{"formula": "adsorbed OH on the Ni-terminated δ-phase Ni₂Si(100) slab (lattice parameters b < a < c) with a preadsorbed Si coverage of 15.3 nm⁻²", "case": "cell cross-section 1.05 nm^2", "xc": "rev-vdW-DF2", "remark": "this method missed its lab check on clean surfaces", "energy of formation from H₂O(g) and H₂(g) [eV]": -1.10, "adsorption energy relative to that on the clean surface (positive = destabilized) [eV]": -0.44}
{"formula": "NH₂NH on Ir(211) with 9.1 preadsorbed NH per nm²", "case": "cell cross-section 1.09 nm^2", "xc": "optB88-vdW//rev-vdW-DF2", "remark": "the same calculation in rev-vdW-DF2 missed its lab check on clean surfaces; the layer rearranges into a higher form than its reference, and a lower one may exist", "energy of formation from NH₃(g) and H₂(g) [eV]": 1.30, "adsorption energy relative to that on the clean surface (positive = destabilized) [eV]": 1.20}
{"formula": "N(CH3)2 adsorbed on Al-terminated γ-TiAl(110) precovered with 17.5 Al per nm²", "case": "cell cross-section 1.37 nm^2", "xc": "RPBE//rev-vdW-DF2", "remark": "the same calculation in rev-vdW-DF2 missed its lab check on clean surfaces", "formation energy E_f with respect to gaseous CH₄, NH₃ and H₂ [eV]": 1.56, "adsorption energy relative to that on the clean surface (positive = destabilized) [eV]": -0.40}
{"formula": "Ga-site vacancy close to the HfO₂/GaAs(110) interface", "case": "3.3 Å into the GaAs from interface 2, the lower (110) face of GaAs against HfO2, at a site bonded to 4 As, Fermi level at the VBM of GaAs, against α-Ga", "xc": "HISS", "remark": "one site in one model; the defect moves or rebonds away from this site; not converged with the cell's size; a hybrid's energy for a metal is a doubtful reference; not checked against measurements", "E_f (q = +3) [eV]": 2.53}